crystal; space group; functional; result
Al₆CuTi; Cmmm, #65; DFT-r2SCAN; DOS near EF (about ±0.2 eV) 0.651 states/eV per atom
FeSi-type AlPt; -; PBEsol+SOC; DOS near EF (about ±0.4 eV) 0.230 states/eV per atom